First-principles data

| formula | symmetry | method | remark | top zone-centre optical mode [cm⁻¹] |
|---|---|---|---|---|
| tetragonal MgSc3Au2 | P4/mmm | PET-OMat-S (machine-learned potential) | without LO-TO splitting | 258 |